Simulation summary

hexagonal CuDy3S7Si in P63, at T = 300 K by r2SCAN meta-GGA => median phonon mean free path for heat conduction 56 nm, median speed of heat-carrying phonons 2.4 km s⁻¹, thermal-conductivity-weighted median phonon lifetime 16 ps
orthorhombic ClO3SeTb in Pnma, at T = 300 K by r2SCAN meta-GGA => median phonon mean free path for heat conduction 19 nm, median speed of heat-carrying phonons 2.2 km s⁻¹, thermal-conductivity-weighted median phonon lifetime 6.8 ps
monoclinic Se4V2Zr in Cm, at T = 600 K by r2SCAN meta-GGA => median phonon mean free path for heat conduction 20 nm, median speed of heat-carrying phonons 2.4 km s⁻¹, thermal-conductivity-weighted median phonon lifetime 7.1 ps
schafarzikite-type MgO4Sb2, at T = 300 K by r2SCAN meta-GGA => median phonon mean free path for heat conduction 33 nm, median speed of heat-carrying phonons 2.3 km s⁻¹, thermal-conductivity-weighted median phonon lifetime 14 ps
PtSe4 in P21/c, at 300 K by r2SCAN+rVV10 => median phonon mean free path for heat conduction 59 nm, median speed of heat-carrying phonons 2.0 km s⁻¹, thermal-conductivity-weighted median phonon lifetime 24 ps
rhombohedral B7Co3IO13 in R3c, at T = 300 K by r2SCAN+U => median phonon mean free path for heat conduction 60 nm, median speed of heat-carrying phonons 3.3 km s⁻¹, thermal-conductivity-weighted median phonon lifetime 21 ps
trigonal MgNiO9Ti3Zn in P3, at T = 600 K by r2SCAN+U => median phonon mean free path for heat conduction 16 nm, median speed of heat-carrying phonons 4.1 km s⁻¹, thermal-conductivity-weighted median phonon lifetime 3.2 ps
orthorhombic GeO in Pca21, at T = 300 K by r2SCAN+rVV10 => median phonon mean free path for heat conduction 91 nm, median speed of heat-carrying phonons 2.3 km s⁻¹, thermal-conductivity-weighted median phonon lifetime 34 ps
cubic ReSTe in F-43m, at T = 600 K by r2SCAN meta-GGA => median phonon mean free path for heat conduction 58 nm, median speed of heat-carrying phonons 2.2 km s⁻¹, thermal-conductivity-weighted median phonon lifetime 25 ps
Ni2Co(PO4)2 in P21, at 600 K by r2SCAN+U => median phonon mean free path for heat conduction 17 nm, median speed of heat-carrying phonons 3.3 km s⁻¹, thermal-conductivity-weighted median phonon lifetime 4.4 ps
orthorhombic BPd3 in Pnma, at T = 300 K by r2SCAN meta-GGA => median phonon mean free path for heat conduction 10 nm, median speed of heat-carrying phonons 2.1 km s⁻¹, thermal-conductivity-weighted median phonon lifetime 4.5 ps
perovskite ErLaO3, at T = 300 K by r2SCAN meta-GGA => median phonon mean free path for heat conduction 27 nm, median speed of heat-carrying phonons 2.7 km s⁻¹, thermal-conductivity-weighted median phonon lifetime 7.8 ps
FeAl2Se3S in P1, at 600 K by r2SCAN meta-GGA => median phonon mean free path for heat conduction 48 nm, median speed of heat-carrying phonons 2.6 km s⁻¹, thermal-conductivity-weighted median phonon lifetime 17 ps
CaCoP2O7 in P-1, at 600 K by r2SCAN+U => median phonon mean free path for heat conduction 1.4 nm, median speed of heat-carrying phonons 2.7 km s⁻¹, thermal-conductivity-weighted median phonon lifetime 0.53 ps
cubic CoCr4MnS8 in F-43m, at T = 600 K by r2SCAN meta-GGA => median phonon mean free path for heat conduction 79 nm, median speed of heat-carrying phonons 3.2 km s⁻¹, thermal-conductivity-weighted median phonon lifetime 18 ps
KNpN2 in C2/m, at 300 K by r2SCAN meta-GGA => median phonon mean free path for heat conduction 25 nm, median speed of heat-carrying phonons 2.6 km s⁻¹, thermal-conductivity-weighted median phonon lifetime 9.7 ps
monoclinic B2BaSe4 in Cc, at T = 300 K by r2SCAN+rVV10 => median phonon mean free path for heat conduction 10 nm, median speed of heat-carrying phonons 1.7 km s⁻¹, thermal-conductivity-weighted median phonon lifetime 6.0 ps
BaGa2SiSe6 in P1, at 600 K by r2SCAN+rVV10 => median phonon mean free path for heat conduction 7.6 nm, median speed of heat-carrying phonons 1.9 km s⁻¹, thermal-conductivity-weighted median phonon lifetime 3.8 ps
Zn3TeSe2 in Cc, at 300 K by r2SCAN+rVV10 => median phonon mean free path for heat conduction 140 nm, median speed of heat-carrying phonons 2.2 km s⁻¹, thermal-conductivity-weighted median phonon lifetime 63 ps
orthorhombic Gd3MoO7 in P212121, at T = 300 K by r2SCAN+U => median phonon mean free path for heat conduction 23 nm, median speed of heat-carrying phonons 2.7 km s⁻¹, thermal-conductivity-weighted median phonon lifetime 7.9 ps
triclinic MnMo2O8 in P-1, at T = 300 K by r2SCAN+U+rVV10 => median phonon mean free path for heat conduction 50 nm, median speed of heat-carrying phonons 3.2 km s⁻¹, thermal-conductivity-weighted median phonon lifetime 14 ps
monoclinic GdO4Ru in C2/c, at T = 600 K by r2SCAN meta-GGA => median phonon mean free path for heat conduction 20 nm, median speed of heat-carrying phonons 2.9 km s⁻¹, thermal-conductivity-weighted median phonon lifetime 6.0 ps
tetragonal AgAlSe4Zn2 in I-42m, at T = 300 K by r2SCAN meta-GGA => median phonon mean free path for heat conduction 78 nm, median speed of heat-carrying phonons 1.9 km s⁻¹, thermal-conductivity-weighted median phonon lifetime 30 ps
vasilite (Pd16S7), at T = 300 K by r2SCAN meta-GGA => median phonon mean free path for heat conduction 8.6 nm, median speed of heat-carrying phonons 1.7 km s⁻¹, thermal-conductivity-weighted median phonon lifetime 4.3 ps